Computed values

1. reaction Si3H8* → SiH3SiH2* + SiH3* on Ru/Si-terminated CsCl-type RuSi(110) precovered with 3.1 PF3 per nm², 0.97 nm² cell: optB88-vdW//rev-vdW-DF2 (remark: the same calculation in rev-vdW-DF2 missed its lab check on clean surfaces' barriers; an adsorbate has partly split; the saddle has no imaginary mode on a rigid slab; the barrier may be too low, as DFT didn't follow the whole path) reverse activation barrier from the separately adsorbed products 2.00 eV
2. the reaction SiH2I2* → SiH2I* + I* on Co/Si-terminated CoSi(100) precovered with 1.9 (Cp) per nm², 1.56 nm² cell: RPBE//rev-vdW-DF2 (remark: the barrier may be too high, as the path starts above the reactants' lowest state) reverse activation barrier from the separately adsorbed products 0.99 eV, energy of the transition state relative to the gas-phase reactant -0.49 eV
3. SiH4* + I* → SiH3* + HI* on Si-terminated Mo3Si(110) with an I precoverage of 5.9 per nm², 1.35 nm² cell: r2SCAN+rVV10//rev-vdW-DF2 (remark: the same calculation in rev-vdW-DF2 missed its lab check on clean surfaces' barriers; an adsorbed state may be short-lived) reverse activation barrier from the separately adsorbed products 0.85 eV
4. dissociation of adsorbed HCOOH into adsorbed CHOH and O on CH2CHCH2-precovered Ru(0001) (2.9 CH2CHCH2 per nm²), 1.02 nm² cell: rev-vdW-DF2 (remark: this method missed its lab check on clean surfaces' barriers; an adsorbed state may be short-lived) reverse activation barrier from the separately adsorbed products 1.02 eV
5. SiH2Cl2* → SiHCl2* + H* elementary reaction on Si-terminated PtSi ((011) facet, axes b < a < c) with an Pt precoverage of 17.7 per nm², 1.58 nm² cell: optB88-vdW//rev-vdW-DF2 (remark: the same calculation in rev-vdW-DF2 missed its lab check on clean surfaces' barriers; an adsorbed state may be short-lived) reverse activation barrier from the separately adsorbed products 1.23 eV
6. MoOCl4* → MoOCl3* + Cl* on Mo(110) with 8.0 × 10¹⁴ Cl atoms/cm² present beforehand, 1.12 nm² cell: RPBE//rev-vdW-DF2 (remark: the layer rearranges into a higher form than its reference, and a lower one may exist; only an estimate, as no saddle converged; the top lies below the separated reactants or products) reverse activation barrier from the separately adsorbed products -1.64 eV
7. the reaction SiH2I2* → SiH2I* + I* on Si-terminated tetragonal MoSi2(112) precovered with 8.1 Cl per nm², 1.24 nm² cell: rev-vdW-DF2 (remark: this method missed its lab check on clean surfaces' barriers; the surface itself rearranges; the layer rearranges into a higher form than its reference, and a lower one may exist; the layer rearranges into a lower form than its reference; the layer has a lower arrangement that the search missed; may include a further rebuilding of the surface; the barrier may be too low, as DFT didn't follow the whole path) reverse activation barrier from the separately adsorbed products 1.12 eV
8. surface reaction WCl6* → WCl5* + Cl* on silicon-terminated tetragonal WSi2(112) precovered with 4.8 CH3/nm², 1.24 nm² cell: optB88-vdW//rev-vdW-DF2 (remark: the same calculation in rev-vdW-DF2 missed its lab check on clean surfaces' barriers; an adsorbed state may be short-lived; the barrier may be too high, as the path starts above the reactants' lowest state; the layer rearranges into a higher form than its reference, and a lower one may exist) reverse activation barrier from the separately adsorbed products 0.38 eV
9. the reaction CH3OH* → CH2OH* + H* on Rh(111) precovered with 11.9 O per nm², 1.01 nm² cell: rev-vdW-DF2 (remark: this method missed its lab check on clean surfaces' barriers; the layer rearranges into a higher form than its reference, and a lower one may exist; the barrier may be too high, as the path starts above the reactants' lowest state) reverse activation barrier from the separately adsorbed products 0.27 eV